a parallel bilayer of GaSe-type AlS on GaS in AbbA CaaC stacking (stacking notation starts at the bottom, capitals mark anions, common in-plane lattice imposed on the layers) was studied in rev-vdW-DF2 (remark: not checked against measurements), where its energy relative to AbbA BccB stacking equals -0.51 meV per unit cell, its interlayer spacing between the facing atomic planes equals 3.152 Å, its electrostatic potential step (vacuum above minus below) equals 30.3 mV, its interlayer shear mode of rigid layers equals 18.4 cm-1 and its interlayer breathing mode of rigid layers equals 35.3 cm-1. a bilayer of GaSe-type Ga2SSe (Se-Ga-Ga-S from the bottom) on GaSe-type Ga2SSe (S-Ga-Ga-Se from the bottom) in AbbA AbbA stacking (registry given bottom first, anions in caps) was studied in optB86b-vdW (remark: not checked against measurements; sensitive to the choice of valence shells), where its energy relative to AbbA BccB stacking equals 63.88 meV per unit cell and its interlayer spacing between the facing atomic planes equals 3.839 Å. Within optB86b-vdW, a parallel bilayer of GaSe in AbbA AbbA stacking (under +2% biaxial strain, stacking listed bottom to top, anions in uppercase) (remark: not checked against measurements; sensitive to the choice of valence shells) is found to have an energy relative to AbbA BccB stacking of 78.06 meV per unit cell and an interlayer spacing between the facing atomic planes of 3.849 Å.